| Formula | System | Method | Remark | Result |
|---|---|---|---|---|
| bare monoclinic ZrO2(-111) | ordered monolayer of the thiol C11H25NS (R-SH → RS* + H*, R = 11-aminoundecyl, H* on a surface anion), 2.25 molecules per nm², 1 per cell | r²SCAN+rVV10 on rev-vdW-DF2 geometries | not checked against measurements | per-molecule reaction energy ΔE_r (from the uncoated surface and gaseous reactant, ΔE_r < 0 favorable) -2.61 eV |
| hydroxylated rutile SnO2(110), with 4.7 terminal OH and 4.7 bridging OH per nm² | ordered monolayer of the silanetriol C12H28O3Si (O-H* + R-Si(OH)3 → O-Si(OH)2R* + H2O, R = dodecyl), 4.66 molecules per nm², 2 per cell | r²SCAN+rVV10 on rev-vdW-DF2 geometries | not checked against measurements; sensitive to the slab's thickness; the silanes aren't cross-linked; includes a rearrangement of the surface | per-molecule reaction energy ΔE_r (from the uncoated surface and gaseous reactant, ΔE_r < 0 favorable) -1.25 eV |
| bare Ni(111) | ordered monolayer of the carboxylic acid C9H18O2 (R-COOH → RCOO* + ½ H2, R = octyl), 5.5 molecules per nm², 2 per cell | rev-vdW-DF2 | not checked against measurements | per-molecule reaction energy ΔE_r (from the uncoated surface and gaseous reactant, ΔE_r < 0 favorable) -1.40 eV; monolayer formation energy per unit area from the uncoated surface and the gas (negative if favourable) -7.7 eV/nm²; work function of the surface without the monolayer 5.38 eV |
| bare NiAl(110) | ordered monolayer of the carboxylic acid C13H26O2 (R-COOH → RCOO* + ½ H2, R = dodecyl), 4.33 molecules per nm², 1 per cell | BEEF-vdW on rev-vdW-DF2 geometries | not checked against measurements | per-molecule reaction energy ΔE_r (from the uncoated surface and gaseous reactant, ΔE_r < 0 favorable) -2.20 eV; work function of the surface without the monolayer 4.93 eV |
| unmodified rhodium (111) | ordered monolayer of the thiol C6H5F9S (R-SH → RS* + ½ H2, R = 1H,1H,2H,2H-perfluorohexyl), 3.22 molecules per nm², 2 per cell | rev-vdW-DF2 | not checked against measurements | per-molecule reaction energy ΔE_r (from the uncoated surface and gaseous reactant, ΔE_r < 0 favorable) -2.41 eV; monolayer formation energy per unit area from the uncoated surface and the gas (negative if favourable) -7.8 eV/nm²; work function of the surface without the monolayer 5.45 eV |
| unmodified GaN (10-10) surface | ordered monolayer of the phosphonic acid C11H25O3P (R-PO(OH)2 → RPO3H* + H*, R = undecyl, H* on a surface anion), 4.06 molecules per nm², 2 per cell | r²SCAN+rVV10 on rev-vdW-DF2 geometries | not checked against measurements; protons moved, so the layer isn't quite the equation's product | per-molecule reaction energy ΔE_r (from the uncoated surface and gaseous reactant, ΔE_r < 0 favorable) -5.45 eV |
| bare CoSi2(111), ending in a Si-Co-Si trilayer | ordered monolayer of the amine C18H39N (R-NH2 → RNH2*, R = octadecyl), 5.47 molecules per nm², 2 per cell | r²SCAN+rVV10 on rev-vdW-DF2 geometries | not checked against measurements; not every molecule is bonded to the surface | per-molecule reaction energy ΔE_r (from the uncoated surface and gaseous reactant, ΔE_r < 0 favorable) -1.17 eV |
| H-capped Si(111) (every first-layer Si bearing a single H) | ordered monolayer of the alkene C8H3F5 (Si-H* + R-CH=CH2 → Si-CH2CH2R*, R = pentafluorophenyl), 3.13 molecules per nm², 2 per cell | rev-vdW-DF2 | not checked against measurements | per-molecule reaction energy ΔE_r (from the uncoated surface and gaseous reactant, ΔE_r < 0 favorable) -1.71 eV; monolayer formation energy per unit area from the uncoated surface and the gas (negative if favourable) -5.3 eV/nm² |
| bare rutile TiO2(110) | ordered monolayer of the amine C10H6F17N (R-NH2 → RNH2*, R = 1H,1H,2H,2H-perfluorodecyl), 2.61 molecules per nm², 1 per cell | BEEF-vdW on rev-vdW-DF2 geometries | not checked against measurements; sensitive to the slab's thickness | per-molecule reaction energy ΔE_r (from the uncoated surface and gaseous reactant, ΔE_r < 0 favorable) -1.87 eV |
| unmodified molybdenum (110) | ordered monolayer of the phosphonic acid C11H26NO3P (R-PO(OH)2 → RPO3H* + ½ H2, R = 11-aminoundecyl), 4.77 molecules per nm², 1 per cell | BEEF-vdW on rev-vdW-DF2 geometries | not checked against measurements | per-molecule reaction energy ΔE_r (from the uncoated surface and gaseous reactant, ΔE_r < 0 favorable) -3.09 eV; work function of the surface without the monolayer 4.79 eV |
| unmodified RuO2 (110) surface | ordered monolayer of the thiol C12H26S (R-SH → RS* + H*, R = dodecyl, H* on a surface anion), 2.55 molecules per nm², 1 per cell | r²SCAN+rVV10 on rev-vdW-DF2 geometries | not checked against measurements; r2SCAN+rVV10's magnetism here may be an artefact; without spin, though the layer may be magnetic | per-molecule reaction energy ΔE_r (from the uncoated surface and gaseous reactant, ΔE_r < 0 favorable) -3.43 eV |
| unmodified iridium (111) | ordered monolayer of the alkyne C10H18 (R-C≡CH → RCC* + ½ H2, R = octyl), 4.49 molecules per nm², 2 per cell | rev-vdW-DF2 | not checked against measurements; a thicker slab probably binds a little more strongly | per-molecule reaction energy ΔE_r (from the uncoated surface and gaseous reactant, ΔE_r < 0 favorable) -2.25 eV; monolayer formation energy per unit area from the uncoated surface and the gas (negative if favourable) -10.1 eV/nm² |
| bare tetragonal SrTiO3(001), TiO2-ended | ordered monolayer of the amine C8H19N (R-NH2 → RNH2*, R = octyl), 4.95 molecules per nm², 3 per cell | r²SCAN+rVV10 on rev-vdW-DF2 geometries | not checked against measurements | per-molecule reaction energy ΔE_r (from the uncoated surface and gaseous reactant, ΔE_r < 0 favorable) -1.74 eV |
| bare Pt(111) | ordered monolayer of the phosphonic acid C6H7O3P (R-PO(OH)2 → RPO3H* + ½ H2, R = phenyl), 5 molecules per nm², 2 per cell | optB88-vdW on rev-vdW-DF2 geometries | not checked against measurements; includes a rearrangement of the surface | per-molecule reaction energy ΔE_r (from the uncoated surface and gaseous reactant, ΔE_r < 0 favorable) -1.43 eV |
| clean wurtzite ZnO(10-10) slab | ordered monolayer of the thiol C2H6S (R-SH → RS* + H*, R = ethyl, H* on a surface anion), 3.98 molecules per nm², 2 per cell | rev-vdW-DF2 | not checked against measurements | per-molecule reaction energy ΔE_r (from the uncoated surface and gaseous reactant, ΔE_r < 0 favorable) -1.95 eV; monolayer formation energy per unit area from the uncoated surface and the gas (negative if favourable) -7.7 eV/nm² |
| bare W(110) | ordered monolayer of the carboxylic acid C12H22O2 (R-COOH → RCOO* + ½ H2, R = undec-10-enyl), 4.04 molecules per nm², 2 per cell | optB88-vdW on rev-vdW-DF2 geometries | not checked against measurements; a carboxylate has bent over, and binds through its carbon too | per-molecule reaction energy ΔE_r (from the uncoated surface and gaseous reactant, ΔE_r < 0 favorable) -3.38 eV |
| unmodified silver (111) | ordered monolayer of the carboxylic acid C3H6O2 (R-COOH → RCOO* + ½ H2, R = ethyl), 4.63 molecules per nm², 1 per cell | BEEF-vdW on rev-vdW-DF2 geometries | not checked against measurements | per-molecule reaction energy ΔE_r (from the uncoated surface and gaseous reactant, ΔE_r < 0 favorable) -0.16 eV; work function of the surface without the monolayer 4.65 eV |
| unmodified MgO (100) surface | ordered monolayer of the sulfonic acid C10H5F17O3S (R-SO3H → RSO3* + H*, R = 1H,1H,2H,2H-perfluorodecyl, H* on a surface anion), 3.79 molecules per nm², 2 per cell | BEEF-vdW on rev-vdW-DF2 geometries | not checked against measurements | per-molecule reaction energy ΔE_r (from the uncoated surface and gaseous reactant, ΔE_r < 0 favorable) -2.76 eV |
| unmodified aluminum (111) | ordered monolayer of the sulfonic acid C10H5F17O3S (R-SO3H → RSO3* + ½ H2, R = 1H,1H,2H,2H-perfluorodecyl), 2.42 molecules per nm², 1 per cell | rev-vdW-DF2 | not checked against measurements; a thicker slab binds a little more weakly | per-molecule reaction energy ΔE_r (from the uncoated surface and gaseous reactant, ΔE_r < 0 favorable) -2.61 eV; monolayer formation energy per unit area from the uncoated surface and the gas (negative if favourable) -6.3 eV/nm² |
| unmodified copper (100) | ordered monolayer of the phosphonic acid C6H6F9O3P (R-PO(OH)2 → RPO3H* + ½ H2, R = 1H,1H,2H,2H-perfluorohexyl), 3.16 molecules per nm², 1 per cell | BEEF-vdW on rev-vdW-DF2 geometries | not checked against measurements | per-molecule reaction energy ΔE_r (from the uncoated surface and gaseous reactant, ΔE_r < 0 favorable) -1.56 eV; work function of the surface without the monolayer 4.73 eV |
| unmodified RuAl (110) surface | ordered monolayer of the thiol C11H25NS (R-SH → RS* + ½ H2, R = 11-aminoundecyl), 5.32 molecules per nm², 2 per cell | optB88-vdW on rev-vdW-DF2 geometries | not checked against measurements; r2SCAN+rVV10's magnetism here may be an artefact | per-molecule reaction energy ΔE_r (from the uncoated surface and gaseous reactant, ΔE_r < 0 favorable) -3.28 eV |
| unmodified ruthenium (10-10) | ordered monolayer of the phosphonic acid C8H19O3P (R-PO(OH)2 → RPO3H* + ½ H2, R = octyl), 3.49 molecules per nm², 2 per cell | rev-vdW-DF2 | not checked against measurements | per-molecule reaction energy ΔE_r (from the uncoated surface and gaseous reactant, ΔE_r < 0 favorable) -2.89 eV; monolayer formation energy per unit area from the uncoated surface and the gas (negative if favourable) -10.1 eV/nm²; work function of the surface without the monolayer 5.03 eV |
| bare WC(0001), ending in W | ordered monolayer of the thiol C8H18S (R-SH → RS* + ½ H2, R = octyl), 5.47 molecules per nm², 2 per cell | rev-vdW-DF2 | not checked against measurements | per-molecule reaction energy ΔE_r (from the uncoated surface and gaseous reactant, ΔE_r < 0 favorable) -2.78 eV; monolayer formation energy per unit area from the uncoated surface and the gas (negative if favourable) -15.2 eV/nm²; work function of the surface without the monolayer 5.11 eV |
| clean β-Ga2O3(010) | ordered monolayer of the thiol C12H26S (R-SH → RS* + H*, R = dodecyl, H* on a surface anion), 2.91 molecules per nm², 2 per cell | r²SCAN+rVV10 on rev-vdW-DF2 geometries | not checked against measurements; the uncoated surface has a lower, rebuilt form | per-molecule reaction energy ΔE_r (from the uncoated surface and gaseous reactant, ΔE_r < 0 favorable) -3.44 eV |
| hexagonal La2O3, clean (0001) surface | ordered monolayer of the thiol C12H26S (R-SH → RS* + H*, R = dodecyl, H* on a surface anion), 3.74 molecules per nm², 2 per cell | rev-vdW-DF2 | not checked against measurements; includes a rearrangement of the surface | per-molecule reaction energy ΔE_r (from the uncoated surface and gaseous reactant, ΔE_r < 0 favorable) -2.24 eV; monolayer formation energy per unit area from the uncoated surface and the gas (negative if favourable) -8.4 eV/nm² |
| bare Pd(111) | ordered monolayer of the carboxylic acid C9H18O2 (R-COOH → RCOO* + ½ H2, R = octyl), 4.36 molecules per nm², 2 per cell | BEEF-vdW on rev-vdW-DF2 geometries | not checked against measurements; r2SCAN+rVV10's magnetism here may be an artefact | per-molecule reaction energy ΔE_r (from the uncoated surface and gaseous reactant, ΔE_r < 0 favorable) -0.46 eV; work function of the surface without the monolayer 5.47 eV |
| unmodified rhenium (0001) | ordered monolayer of the thiol C6H6S (R-SH → RS* + ½ H2, R = phenyl), 3.81 molecules per nm², 2 per cell | r²SCAN+rVV10 on rev-vdW-DF2 geometries | not checked against measurements; a ring has leant over, and binds through its carbons | per-molecule reaction energy ΔE_r (from the uncoated surface and gaseous reactant, ΔE_r < 0 favorable) -2.73 eV |
| unmodified titanium (0001) | ordered monolayer of the phosphonic acid C12H27O3P (R-PO(OH)2 → RPO3H* + ½ H2, R = dodecyl), 3.85 molecules per nm², 2 per cell | r²SCAN+rVV10 on rev-vdW-DF2 geometries | not checked against measurements; r2SCAN+rVV10's magnetism here may be an artefact; a packing that reacted further is lower, so the layer may not last; without spin, though the layer may be magnetic | per-molecule reaction energy ΔE_r (from the uncoated surface and gaseous reactant, ΔE_r < 0 favorable) -5.05 eV |
| unmodified AlN (10-10) surface | ordered monolayer of the alcohol C12H26O (R-OH → RO* + H*, R = dodecyl, H* on a surface anion), 4.32 molecules per nm², 2 per cell | r²SCAN+rVV10 on rev-vdW-DF2 geometries | not checked against measurements | per-molecule reaction energy ΔE_r (from the uncoated surface and gaseous reactant, ΔE_r < 0 favorable) -4.27 eV |
| bare θ-TaN(0001), ending in Ta | ordered monolayer of the phosphonic acid C18H39O3P (R-PO(OH)2 → RPO3H* + ½ H2, R = octadecyl), 3.84 molecules per nm², 2 per cell | optB88-vdW on rev-vdW-DF2 geometries | not checked against measurements; the uncoated surface has a lower, rebuilt form; a head's P has sunk onto the metal, so it's no plain phosphonate; a packing that reacted further is lower, so the layer may not last; a proton has passed between the heads, so the equation gives their average form | per-molecule reaction energy ΔE_r (from the uncoated surface and gaseous reactant, ΔE_r < 0 favorable) -5.47 eV |
| unmodified HfO2(001) in the monoclinic phase | ordered monolayer of the phosphonic acid C11H26NO3P (R-PO(OH)2 → RPO3H* + H*, R = 11-aminoundecyl, H* on a surface anion), 3.79 molecules per nm², 1 per cell | r²SCAN+rVV10 on rev-vdW-DF2 geometries | not checked against measurements; the surface may rebuild to a lower form | per-molecule reaction energy ΔE_r (from the uncoated surface and gaseous reactant, ΔE_r < 0 favorable) -4.78 eV |
| bare rutile GeO2(110) | ordered monolayer of the phosphonic acid C8H19O3P (R-PO(OH)2 → RPO3H* + H*, R = octyl, H* on a surface anion), 3.74 molecules per nm², 2 per cell | BEEF-vdW on rev-vdW-DF2 geometries | not checked against measurements; sensitive to the slab's thickness; a proton has passed between the heads, so the equation gives their average form | per-molecule reaction energy ΔE_r (from the uncoated surface and gaseous reactant, ΔE_r < 0 favorable) -2.24 eV |